Calculations on the Pb3GeO8 (001) surface (Immm) (different surface termination) with r2SCAN yield a surface energy per unit area of 1.10 J/m². Calculations on the (100) surface of Lu2ZnSe4 (Fd-3m) with r2SCAN (remark: may be polar) yield a surface energy per unit area of 0.68 J/m². With r2SCAN, we obtain for the AgCoTi4 (001) surface (P4/mmm) a surface energy per unit area of 1.37 J/m². With r2SCAN, we obtain for the W4Ta3 (001) surface (I4/mmm) a surface energy per unit area of 3.48 J/m². With r2SCAN, we obtain for the hexagonal GaMn3 (10-10) surface a surface energy per unit area of 1.32 J/m². Calculations on the (012) surface of Ac(CN2)Cl (P21/m) with r2SCAN yield a surface energy per unit area of 0.63 J/m². Calculations on the pyrochlore Sn2Ho2O7 (111) surface with r2SCAN (remark: may be polar) yield a surface energy per unit area of 1.63 J/m². Calculations on the (211) surface of Sc4NiRh (I422) with r2SCAN yield a surface energy per unit area of 1.39 J/m². Calculations on the Bi2Ba5O2 (10-1) surface (Cc) with r2SCAN (remark: perhaps lowered by a distortion) yield a surface energy per unit area of 0.50 J/m². With r2SCAN, we obtain for the MnCrAs2 (001) surface (Pmn21) a surface energy per unit area of 1.05 J/m². Calculations on the In2TeO6 (01-11) surface (P321) with r2SCAN (remark: may be polar) yield a surface energy per unit area of 1.27 J/m². With r²SCAN+rVV10, we obtain for the wurtzite-derived Mg2PN3 (110) surface a surface energy per unit area of 2.06 J/m². Calculations on the Sn3BaS4 (001) surface (Pm) with r²SCAN+rVV10 yield a surface energy per unit area of 0.56 J/m². Calculations on the CdCuCsS2 (221) surface (Cmme) with r2SCAN yield a surface energy per unit area of 0.35 J/m². Calculations on the La2Li2Si3 (111) surface (Cmcm) with r2SCAN yield a surface energy per unit area of 1.07 J/m². Calculations on the (103) surface of Cd4TeS3 (I-42m) with r²SCAN+rVV10 yield a surface energy per unit area of 0.65 J/m².